{"compound": "I41/a SrMoO4(001) on F-43m GaAs(100)", "method": "r²SCAN+rVV10", "work of separation [J/m²]": 0.81, "shortest distance across [Å]": 2.08, "interface dipole [eV]": -1.08}
{"compound": "ZrCr2/GaN(10-10) interface", "method": "r2SCAN", "interface energy [J/m²]": 0.45}
{"compound": "substitutional Ga at the SiO2/Si(111) interface, Si site, graded interface model", "system": "areal density 1.95 × 10¹⁴ cm⁻²", "method": "r2SCAN", "remark": "an idealized interface; this method failed its lab check", "segregation energy (from the interior of Si) [eV]": -0.05}
{"compound": "MgSe2(110)/CoSb3(110) interface", "method": "r²SCAN+rVV10", "shortest distance across [Å]": 2.33}
{"compound": "PtO2(110)/Na2S(110) interface", "method": "r²SCAN+rVV10", "work of separation [J/m²]": 2.01, "shortest distance across [Å]": 2.12, "interface dipole [eV]": 3.00}
{"compound": "Tl(0001) on ZnO(10−10) (wurtzite structure)", "method": "r²SCAN+rVV10", "spacing [Å]": 2.41}
{"compound": "Zr3Bi on amorphous SiO2", "method": "r²SCAN with HSE06 band edges", "remark": "a learned potential made the glass; doubtful", "hole barrier [eV]": 5.147}
{"compound": "TiGe2(010)/KLaS2(0001) interface", "method": "r²SCAN+rVV10", "shortest distance across [Å]": 3.40, "interface dipole [eV]": 2.01}
{"compound": "Cr5B3(001)/WO3(001) interface", "method": "r²SCAN+rVV10", "shortest distance across [Å]": 1.91, "interface dipole [eV]": -1.30}
{"compound": "BaF2(111)/1L-MoS2 interface", "method": "r²SCAN+rVV10", "remark": "an idealized interface; this method failed its lab check", "inverse interface capacitance with relaxed ions [m²/F]": 6.2, "added equivalent oxide thickness with relaxed ions [Å]": 2.2}
{"compound": "Y2C/GaN(0001) interface", "method": "r2SCAN", "interface energy [J/m²]": -1.38}
{"compound": "monolayer WSTe stacked on monolayer Mo0.25W0.75Se2", "method": "HSE06 with r²SCAN's spin-orbit shift", "calculated lower sheet's gap [eV]": 1.741, "calculated upper sheet's gap [eV]": 1.649}
{"compound": "F-43m DyNiSb(110) on Immm Sr2PdO3(001)", "method": "r²SCAN+rVV10 with HSE06 band edges", "remark": "4f levels left out", "valence offset (film less substrate) [eV]": 1.57, "conduction offset (film less substrate) [eV]": -0.03}
{"compound": "amorphous La0.9Sc0.1O1.09N0.27 in contact with 4H-SiC", "method": "r2SCAN", "remark": "a learned potential made the glass", "insulator density [g/cm³]": 5.794, "insulator's optical permittivity": 4.748}
{"compound": "Cl in an interstitial site at the interface between NiGe(010) and the Ge(001) substrate", "system": "areal density 1.55 × 10¹⁴ cm⁻²", "method": "r2SCAN", "remark": "another sort of site lies lower; a nearly equal site gives another shift; the Fermi level reaches a band edge; a lone dopant may differ; an idealized interface; this method failed its lab check", "shift of the electron barrier (doped less clean) [eV]": 0.02}
{"compound": "P42/mnm MoO2(101) on R3m ZrCl2(0001)", "method": "r²SCAN+rVV10", "remark": "this method failed a lab check: work of separation", "work of separation [J/m²]": 0.38}